{"formula": "CuAuAl₂Se₄", "sg": "I4̄, no. 82", "case": "at 2 GPa", "xc": "MVS", "reciprocal of the direction-averaged inverse hole effective mass [m₀]": 0.710}
{"formula": "Pb₂GeCl₆", "sg": "R3̄m, no. 166", "xc": "rVV10", "remark": "without LO-TO splitting", "highest phonon wavenumber at q = 0 (without LO–TO splitting) [cm^-1]": 207}
{"formula": "EuPt4Ag", "sg": "F-43m", "xc": "PBEsol+U", "remark": "not the ground state; doubtful", "density of electronic states g(E) within roughly 0.2 eV on either side of the Fermi level [states/eV per atom]": 0.639}
{"formula": "NbRuIrCu", "sg": "Pmmm, no. 47", "case": "-1.2% biaxial strain in the (001) plane", "xc": "DFT-PBEsol", "density of electronic states g(E) within roughly 0.2 eV on either side of the Fermi level [states/eV per atom]": 0.899, "mean magnitude of the group velocity on the Fermi surface [10⁵ m/s]": 2.883, "ΔE vs. the undeformed cell [meV per atom]": 5.025, "mean biaxial stress (tension positive) [GPa]": -4.685}
{"formula": "HfPtGe", "sg": "P6₃mc, no. 186", "xc": "WC", "remark": "doubtful: it includes the strain energy of another functional's geometry", "ΔE relative to Pnma [meV per atom]": 38.71}
{"formula": "NbMoS4", "case": "sheet", "xc": "DFT (LDA)", "vacuum work function [eV]": 6.29}
{"formula": "FePd₂Ni", "sg": "I4/mmm, no. 139", "xc": "DFT (r2SCAN)", "calculated bandgap energy [eV]": 0.00}
{"formula": "SrLaF₅", "sg": "P4/mmm, no. 123", "xc": "vdW-DF3-opt2", "reciprocal of the direction-averaged inverse hole effective mass [m₀]": 2.476}
{"formula": "Cs₂NiIClBr₂", "sg": "Pm, no. 6", "case": "on the lattice of Cs2PtIClBr2", "xc": "hybrid DFT (HSE06)", "B0 [GPa]": 8}
{"formula": "Cu₂ZnGeS₂Se₂", "sg": "P1, no. 1", "xc": "DFT-PBEsol", "remark": "doubtful: the gap is so narrow that the bands may be inverted", "effective mass of electrons [m₀]": 0.07}
{"formula": "CS₂", "sg": "P4₂/mnm, no. 136", "case": "+2.25% biaxial strain in the (001) plane, other dimensions held", "xc": "DD-RSH-CAM", "calculated smallest direct gap [eV]": 6.102}
{"formula": "C₆H₃Cl₃", "sg": "C2/c, no. 15", "case": "-2.4% biaxial strain in the (001) plane, other dimensions held", "xc": "G0W0+BSE", "lowest direct exciton binding energy [eV]": 1.714, "589 nm refractive index with excitonic contributions included": 1.788}
{"formula": "MnFePt₂Ni₄", "sg": "Pmm2, no. 25", "case": "-1.6% biaxial strain in the (001) plane", "xc": "DFT-PBEsol", "longest Ni–neighbour distance in the first coordination sphere [Å]": 2.672, "ε⊥ (normal to the (001) plane) [%]": 1.882}
{"formula": "KInI₃", "sg": "R3, no. 146", "xc": "r2SCAN+D3(BJ)", "calculated smallest direct gap [eV]": 1.486}
{"formula": "C₆H₈B₂O₄", "sg": "P1̄, no. 2", "xc": "DD-PBE0", "calculated smallest direct gap [eV]": 5.982}
{"formula": "CsNbN2", "sg": "Fd-3m", "xc": "DFT (r2SCAN)", "median optical excitation energy [eV]": 4.340}